According to rev-vdW-DF2 on r2SCAN+rVV10 geometries, the reaction Te-O + NH3 → Te-NH2 + H-O of one molecule with one Te-O bond in TeO2 with an amorphous structure (single typical site: bond length 2.03 Å, Te under attack with 4 O neighbors, departing O with 2 Te neighbors and a bond angle of 123°) (remark: barely checked against measurements; a learned potential made the glass; other bonds change too; probably about 0.2 eV too low, to judge by coupled cluster on molecules; includes the molecule's move from another atom, where it may react more easily; the attacked bond doesn't fully break) has a reaction barrier measured from the molecule's most stable state beside the bond of 2.21 eV.
According to rev-vdW-DF2//r2SCAN+rVV10, the ligand transfer F* + ZrCl4 → Cl* + ZrFCl3, which hands Cl to a top Zn atom (originally bonded to 4 F and 1 O) on fluorinated (10-10) facet of wurtzite-phase ZnO carrying 11.9 F per square nanometre (1.34 nm² slab cell) (remark: r2SCAN+rVV10 missed its lab check on barriers; a higher saddle may lie on the way; other bonds change too; the surface is metastable, as it has a lower form) has a reaction barrier with respect to the adsorbed reactant of 0.31 eV.
According to rev-vdW-DF2 on r2SCAN+rVV10 geometries, the reaction Si-O + NH3 → Si-NH2 + H-O of one molecule with one Si-O bond in densified glassy SiO2 (for the bond with the lowest-energy transition state found) (remark: barely checked against measurements; the glass is a bond-switching model; probably about 0.2 eV too low, to judge by coupled cluster on molecules) has a reaction barrier measured from the molecule's most stable state beside the bond of 0.85 eV.
According to r2SCAN+rVV10, the ligand transfer Cl* + CH3COOH → CH3COO* + HCl, which hands CH3COO to a top Ni atom (originally bonded to 5 Cl) on NiCl2 (10-14) surface (1.44 nm² slab cell) (remark: this method missed its lab check on barriers) has a reaction barrier with respect to the adsorbed reactant of 1.15 eV, an E_TS − E_separated reactants of 0.08 eV, a reverse barrier height referenced to the adsorbed products of 0.01 eV and a highest overall barrier between any state and a later state, with the desorption step counted of 1.32 eV.
At the RPBE//r2SCAN+rVV10 level, the reaction SiH2Br2(g) → SiH2Br* + Br* (dissociative adsorption) at neighbouring atoms of two dimers in one row (bare Si and bare Si) on otherwise H-saturated Si(001)(2×1) (in-plane supercell area 2.36 nm²) (remark: r2SCAN+rVV10 missed its lab check on barriers; a barrierless path may exist) shows an activation energy with respect to the adsorbed reactant of 0.02 eV, an E_TS − E(separated reactants) of 0.13 eV, a barrier for the reverse reaction of 2.10 eV and a ΔE‡_overall, largest rise from any state to a subsequent one of 0.13 eV.
According to HSE06-D3(BJ)//r2SCAN+rVV10, the etch step *GaF2 + HF(g) → *GaF2-F + H (on 1 N) (HF splitting its H-F bond) on F-covered GaN(0001) having three F atoms for each four uppermost Ga (1.05 nm² slab cell) (remark: not checked against measurements; the polar slab has an unscreened field) has a reaction barrier with respect to the adsorbed reactant of 1.47 eV and an E_TS − E_separated reactants of 0.37 eV.
At the rev-vdW-DF2//r2SCAN+rVV10 level, the reaction F* + H* → HF(g) (recombinative desorption) at facing atoms of two dimer rows (Ge-F and Ge-H) on Ge(001)-(2×1), bare except at the reaction site (in-plane supercell area 2.56 nm²) (remark: r2SCAN+rVV10 missed its lab check on barriers) shows an energy barrier of 1.44 eV and an E_b,rev referenced to the adsorbed products of 0.72 eV.
According to rev-vdW-DF2//r2SCAN+rVV10, the ligand transfer F* + Ti(NMe2)4 → NMe2* + TiF(NMe2)3, which hands NMe2 to a top Hf atom (originally bonded to 6 F) on HfF4(100) (1.52 nm² cell) (remark: r2SCAN+rVV10 missed its lab check on barriers; a higher saddle may lie on the way; a lower path may exist) has a reaction barrier with respect to the adsorbed reactant of 0.17 eV, an E_TS − E_separated reactants of -1.38 eV and a reverse barrier height referenced to the adsorbed products of 0.16 eV.
At the RPBE//r2SCAN+rVV10 level, the reaction O-H* + BCl3 → O-BCl2* + HCl (first ligand exchange) on chlorinated α-Al2O3(0001) with 5.1 terminal Cl and 5.1 bridging OH per nm² (A_cell = 1.37 nm²) (remark: r2SCAN+rVV10 missed its lab check on barriers) shows a ΔE‡ relative to the adsorbed reactants of 2.74 eV, a barrier height measured from the separated reactants of 2.85 eV and an overall barrier height including desorption, max(E_j − E_i) over all states i and later states j of 2.85 eV.
At the HSE06-D3(BJ)//r2SCAN+rVV10 level, the reaction N-SiI3* + NH3 → N-SiI2(NH2)* + HI (co-reactant's ligand exchange; following N-H* + SiI4 → N-SiI3* + HI; the grafted Si is bonded to one NH of the surface) on β-Si3N4(0001) with respective NH2 and NH surface densities of 6.0 and 6.0 nm⁻² (A_cell = 1.50 nm²) (remark: r2SCAN+rVV10 missed its lab check on barriers) shows a forward barrier, largest rise from a minimum to a saddle point of 0.62 eV, a barrier height measured from the separated reactants of 0.09 eV, an E_a,rev from an intermediate of 0.83 eV and an overall barrier height including desorption, max(E_j − E_i) over all states i and later states j of 1.01 eV.
According to rev-vdW-DF2//r2SCAN+rVV10, the reaction Br* + H* → HBr(g) (recombinative desorption) at an adatom and the nearest rest atom (Ge-Br and Sn-H) on otherwise bare Ge(111) (2×2) adatom surface (in-plane supercell area 1.66 nm²) (remark: r2SCAN+rVV10 missed its lab check on barriers) has an energy barrier of 0.77 eV, an E_b,rev referenced to the adsorbed products of 0.10 eV and an energetic span δE, max(E_j − E_i) with state j after state i, desorption included of 0.90 eV.
According to rev-vdW-DF2 on r2SCAN+rVV10 geometries, the reaction Si-O + HF → Si-F + H-O of one molecule with one Si-O bond in La2Si2O7 with an amorphous structure (attack on the Si of one SiO4 unit, at a 1.64 Å bond selected for a low-lying product, leaving O shared by 1 Si and 2 La at 96° and 108° to that bond) (remark: barely checked against measurements; a learned potential made the glass; other bonds change too; probably about 0.2 eV too low, to judge by coupled cluster on molecules; the search is unsure in glasses with a metal; the highest of 2 saddles; includes the molecule's move from another atom, where it may react more easily; a higher saddle may lie on the way) has a reaction barrier measured from the molecule's most stable state beside the bond of 0.95 eV.
At the rev-vdW-DF2//r2SCAN+rVV10 level, the reaction NH2* → NH* + H* (decomposition of an adsorbed fragment; the group's H moves to a surface C atom that is bonded to its site) at the two atoms of one dimer (C-NH2 and bare C) on otherwise H-terminated diamond(001)-(2×1) surface (in-plane supercell area 1.01 nm²) (remark: r2SCAN+rVV10 missed its lab check on barriers) shows an activation barrier from the start of the path of 1.39 eV and a barrier for the reverse reaction of 1.68 eV.
At the r2SCAN+rVV10 level, the etch step *AsH2 + *AsH → *As + AsH3(g) (AsH3 forming from AsH2 and a neighbouring AsH; once the site has reacted with 3 HCl) on bare GaAs(110) slab (A_cell = 1.35 nm²) (remark: not checked against measurements; the initial surface may have a lower form) shows an activation energy E_a of 1.61 eV.
According to RPBE//r2SCAN+rVV10, the reaction WF4* → WF3* + F* (further dissociation; following WF6 → WF5* + F* and then WF5* → WF4* + F*; the grafted W is bonded to four W of the surface) on bare W(110) facet (in-plane supercell area 1.13 nm²) (remark: not checked against measurements) has an energy barrier of 0.75 eV and a barrier for the reverse reaction of 0.93 eV.
According to r2SCAN+rVV10, the etch step (*Ge)2(*GeH)Si(OH) + HF(g) + HF(g) → (*Ge)(*GeH)SiF(OH) + *GeH + HF(g) (HF breaking the Si-Ge back bond, with a second HF as the proton's relay) on Si0.5Ge0.5(100), with OH on each dimer's Si and H on its Ge, on alternate sides of the row (at the Si that starts bonded to O at 1.66, Ge at 2.39, Ge at 2.39 and Ge at 2.46 Å, whose 2.39 Å bond breaks, 1.22 nm² cell) (remark: this method missed its lab check on barriers; one random arrangement of the alloy) has a reaction barrier measured from the adsorbed initial state of 1.43 eV, an energy of the transition state with respect to the infinitely separated reactants of 0.00 eV and a reverse activation barrier with respect to the adsorbed final state of 1.11 eV.
According to HSE06-D3(BJ)//r2SCAN+rVV10, the reaction H2 → H* + H* (dissociative adsorption) on bare InAs(110) (1.57 nm² cell) (remark: r2SCAN+rVV10 missed its lab check on barriers) has an activation energy with respect to the adsorbed reactant of 1.55 eV, an E_TS − E(separated reactants) of 1.44 eV, a barrier for the reverse reaction of 1.06 eV and a ΔE‡_overall, largest rise from any state to a subsequent one of 1.55 eV.
According to rev-vdW-DF2//r2SCAN+rVV10, the reaction CCTBA → CO* + C11H10Co2O5* (dissociative adsorption) on bare Ta(110) facet (in-plane supercell area 1.23 nm²) (remark: r2SCAN+rVV10 missed its lab check on barriers) has an activation energy with respect to the adsorbed reactant of 0.24 eV, an E_TS − E(separated reactants) of -8.56 eV and a barrier for the reverse reaction of 0.19 eV.
According to rev-vdW-DF2//r2SCAN+rVV10, the reaction B(C2H5)3(g) → B(C2H5)2* + C2H5* (dissociative adsorption; B(C2H5)2 goes to the N atom and C2H5 to the Al atom) at two top atoms that face each other across a trough (bare Al and bare N) on clean AlN(10-10) slab (A_cell = 1.23 nm²) (remark: r2SCAN+rVV10 missed its lab check on barriers) has a ΔE‡ relative to the adsorbed reactants of 0.30 eV, a barrier height measured from the separated reactants of -1.50 eV, an activation energy of the backward reaction of 0.23 eV and an effective activation barrier E_eff (maximum height of any state above any preceding state) of 0.30 eV.
At the rev-vdW-DF2//r2SCAN+rVV10 level, the ligand transfer F* + Ga(CH3)3 → CH3* + GaF(CH3)2, which hands CH3 to a top La atom (originally bonded to 9 F) on LaF3(0001) (1.33 nm² cell) (remark: r2SCAN+rVV10 missed its lab check on barriers; a higher saddle may lie on the way; a lower path may exist) shows a reaction barrier with respect to the adsorbed reactant of 1.66 eV, an E_TS − E_separated reactants of 0.88 eV and a reverse barrier height referenced to the adsorbed products of 0.08 eV.
According to RPBE//r2SCAN+rVV10, the reaction Et* → CH2=CH2* + H* (ligand's decomposition on a metal; following C2H6 → Et* + H) on bare Al(111) facet (in-plane supercell area 1.10 nm²) has an energy barrier of 1.52 eV and a barrier for the reverse reaction of 0.40 eV.
At the r2SCAN+rVV10 level, the reaction O-H* + InBr3 → O-InBr2* + HBr (first ligand exchange) on hydroxylated bixbyite In2O3(111) surface with a bridging OH density of 3.4 nm⁻² (in-plane supercell area 1.78 nm²) (remark: this method missed its lab check on barriers; the saddle may be that of another motion) shows an activation energy with respect to the adsorbed reactant of 2.05 eV, an E_TS − E(separated reactants) of -0.61 eV, an E_a,rev (from an intermediate) of 0.35 eV and an energetic span δE, max(E_j − E_i) with state j after state i, desorption included of 2.36 eV.
At the HSE06-D3(BJ)//r2SCAN+rVV10 level, the ligand transfer F* + SiHCl(CH3)2 → Cl* + SiHF(CH3)2, which hands Cl to a top Hf atom (originally bonded to 6 F) on amorphous-state HfOF2 (1.39 nm² slab cell) (remark: r2SCAN+rVV10 missed its lab check on barriers; a higher saddle may lie on the way; one site of one small amorphous model; the barrier may be largely the molecule's release from another site) shows a reaction barrier with respect to the adsorbed reactant of 1.06 eV, an E_TS − E_separated reactants of 0.07 eV and a reverse barrier height referenced to the adsorbed products of 0.87 eV.
According to r2SCAN+rVV10, the ligand transfer F* + SiCl2(CH3)2 → Cl* + SiFCl(CH3)2, which hands Cl to a top Zr atom (originally bonded to 6 F) on amorphous-state ZrF4 (1.39 nm² slab cell) (remark: this method missed its lab check on barriers; one site of one small amorphous model) has a reaction barrier with respect to the adsorbed reactant of 0.70 eV, an E_TS − E_separated reactants of 0.10 eV, a reverse barrier height referenced to the adsorbed products of 1.00 eV and a highest overall barrier between any state and a later state, with the desorption step counted of 0.70 eV.